DFT results

With r2SCAN+rVV10, we obtain for lanthanum mercury bromide (La3HgBr3) (No. 221) a cell volume per atom of 33.8 Å3/atom.

In the lab, GaN (P63mc) shows a density of 6.15 g/cm³ (wurtzite). Calculations on wurtzite GaN (P63mc) with DFT (r2SCAN) yield a density ρ of 6.12 g/cm³ and a formation energy with respect to competing phases of -623 meV per atom.

Calculations on rubidium tantalum oxide (Rb8Ta6O19) (No. 87) with DFT (r2SCAN) yield an electron polaron level below the CBM of 0.73 eV, an EST (electron) of 0.05 eV and a depth of the small electron polaron state localised on tantalum of 0.00 eV.

Calculations on intermetallic Au5Pb (No. 189) with r2SCAN+rVV10 (remark: with most of the surface rearranged) yield a Wulff shape elongation of 1.06, a Wulff shape flatness of 1, a percentage area of the main crystallographic form in the equilibrium habit of 42 %, a mean specific surface energy of the Wulff polyhedron of 0.91 J m⁻², a formation energy of a 5 nm nanoparticle of 0.164 eV/atom and a Wadell sphericity of the Wulff polyhedron of 0.96.

With DFT (r2SCAN), we obtain for intermetallic MnFe6Co (No. 166) a magnetic moment of 2.68 Bohr magnetons per atom.

Calculations on the (100) intermetallic YPd8Au2 surface (No. 12) with DFT (r2SCAN) yield a γ_surf of 1.57 J m⁻².

Calculations on Ba3In2O5Te (No. 123) with DFT (r2SCAN) yield a magnetic moment of 0.00 Bohr magnetons per atom.

Calculations on Ni47Ge16Si (I4/mmm) with DFT (r2SCAN) yield a density ρ of 9.27 g/cm³, a formation energy with respect to competing phases of 16 meV per atom, a cohesive energy of the solid of 4.71 eV/atom and a N(EF) of 0.30 per eV per atom.